Calculations on the reaction O-Hf(NEtMe)3* + H2O2 → O-Hf(NEtMe)2(OOH)* + HNEtMe (co-reactant's ligand exchange; following O-H* + Hf(NEtMe)4 → O-Hf(NEtMe)3* + HNEtMe; the grafted Hf is bonded to one O and one OH of the surface) on hydroxylated (101) surface of α-cristobalite SiO₂, 4.9 OH nm⁻², all single silanols (1.63 nm² cell) with HSE06-D3(BJ)//r2SCAN+rVV10 (remark: not checked against measurements) yield an adsorption energy before reaction (negative if bound) of -0.76 eV, a reaction energy from separated reactants to separated products of -0.55 eV, a reaction energy for the lowest-energy site found, between separated reactants and separated products of -0.91 eV, a reaction energy from separated reactants to adsorbed products, before desorption of -1.16 eV and a desorption energy E_des (gaseous product) of 0.61 eV.
With LAK on r2SCAN geometries, we obtain for an O atom (bonded to 2 Ga and 1 Zn; 2.92 Å from the defect) at an O vacancy (charge 0; the missing O was bonded to 2 In and 1 Ga; nearest metals In at 2.4 Å, In at 2.5 Å, Ga at 3.1 Å, Ga at 3.4 Å and In at 3.5 Å) in amorphous InGaZnO4 of low density (5.24 g/cm³) (remark: such values missed their lab check; a learned potential made the glass) a ¹⁷O QCC (C_Q) of 4.06 MHz.
Calculations on the reaction O-H* + Hf(NMe2)4 → O-Hf(NMe2)3* + HNMe2 (Hf(NMe2)4 = tetrakis(dimethylamido)hafnium) at a full inhibitor layer of benzenethiol (bound by PhSH + OH* → C6H5S* + H2O; 4.2 per nm²) on OH-terminated amorphous HfO₂ (6.7 OH nm⁻²) (1.19 nm² cell, gas at 10 Pa) with transition-state theory on rev-vdW-DF2//r2SCAN+rVV10 (remark: not checked against measurements; a surface atom is drawn up, over an unknown barrier; from a constrained structure, not a true saddle; one patch of a glass that a learned potential made; other bonds change too; with estimated vibrations) yield a base-10 logarithm of the per-site net rate in s⁻¹ at 150 °C, assuming no competing reactions of -35.7, a base-10 logarithm of the per-site net rate in s⁻¹ at 250 °C, assuming no competing reactions of -29.9 and a base-10 logarithm of the per-site net rate in s⁻¹ at 350 °C, assuming no competing reactions of -26.0.
With transition-state theory on rev-vdW-DF2//r2SCAN+rVV10, we obtain for the reaction Ru(C6H6)(chd) → C12H13Ru* + H* (by C-H scission; Ru(C6H6)(chd) = (benzene)(1,3-cyclohexadiene)ruthenium) at a full inhibitor layer of acetylacetone (enol) (bound by Hacac → C5H7O2* + ½ H2; 2.5 per nm²) on bare Ru(0001) (1.57 nm² cell, gas at 10 Pa) (remark: not checked against measurements; an unconfirmed saddle; assumes that the H is carried off; the inhibitors move aside, over an unknown barrier; with estimated vibrations) a base-10 logarithm of the per-site net rate in s⁻¹ at 150 °C, assuming no competing reactions of -4.2, a base-10 logarithm of the per-site net rate in s⁻¹ at 250 °C, assuming no competing reactions of -3.6 and a base-10 logarithm of the per-site net rate in s⁻¹ at 350 °C, assuming no competing reactions of -3.2.